## TlFeBr2F [I4/mmm]
DFT-r2SCAN results
net magnetic moment μ: 0.0 μB per atom

## monoclinic CoFe2Se4 [C2/m]
DFT-r2SCAN results
net magnetic moment μ: 0.1 μB per atom

## cubic Li6NiCl8 [Fm-3m]
DFT-r2SCAN results
net magnetic moment μ: 0.0 μB per atom

## cubic Ta3Ir [Pm-3n]
DFT-PBE results
net magnetic moment μ: 0.0 μB per atom

## tetragonal AgNiCoF6 [P4_2/m]
r²SCAN+U results
net magnetic moment μ: 0.0 μB per atom

## rhombohedral Ba3La2Co3Te4 [R-3m]
DFT-r2SCAN results
net magnetic moment μ: 0.2 μB per atom

## Co23B6 [Fm-3m]
DFT-r2SCAN results
net magnetic moment μ: 1.2 μB per atom

## rhombohedral RbMnCl4 [R-3]
r²SCAN+U results
net magnetic moment μ: 0.7 μB per atom

## monoclinic PaO2F [P2_1/c]
r²SCAN+rVV10 results
net magnetic moment μ: 0.0 μB per atom

## tetragonal LiInBr2 [I4/mcm]
r²SCAN+rVV10 results
net magnetic moment μ: 0.0 μB per atom

## cubic copper monochloride [P-43m]
DFT-r2SCAN results
net magnetic moment μ: 0.0 μB per atom

## rhombohedral Rb4TeBr2 [R-3m]
DFT-r2SCAN results
net magnetic moment μ: 0.0 μB per atom

## monoclinic Cs2ScAlS4 [C2]
r²SCAN+rVV10 results
net magnetic moment μ: 0.0 μB per atom

## orthorhombic CaCdHf2O6 [Pmn2_1]
r²SCANh results
net magnetic moment μ: 0.0 μB per atom

## tetragonal Nd2Th3O9 [I-4m2]
DFT-r2SCAN results
remark: 4f moments left out
net magnetic moment μ: 0.0 μB per atom

## tetragonal RbK4I4Br [I4/m]
r²SCAN+rVV10 results
net magnetic moment μ: 0.0 μB per atom